Calculated properties

* β-Si$_3$N$_4$ (0001) facet functionalized with NH$_2$ at 6.0/nm² and NH at 6.0/nm², surface N atom (bonded to 2 H, and to Mo of the adsorbate; donating 2 H bonds to N; 1.0 Å above the adsorbate-free surface's top heavy atom) beside reacted MoF6 (split into F5H2MoN (with NH2 from the slab, with no bond to the surface) and F (on Si)), coverage 0.67 per nm²: r2SCAN on r2SCAN+rVV10 geometries (remark: other products may be lower; less sure, as electrons probably drifted into a level that the hole pulls down) Bader charge on N in the core-hole state, including the charge of the hole -1.23 e
* α-cristobalite SiO$_2$(101) surface with 4.9 single silanol groups per nm², N atom (in a molecule with no bond to the surface; bonded to H, N and C; donating an H bond to O) of intact adsorbed benzotriazole, coverage 0.61 per nm²: r2SCAN on r2SCAN+rVV10 geometries N Bader charge (ground state) -0.87 e, Bader charge on N in the core-hole state, including the charge of the hole -0.95 e, Bader electron gain ΔN of the adsorbate in response to core ionization (overestimates the transferred charge) 0.10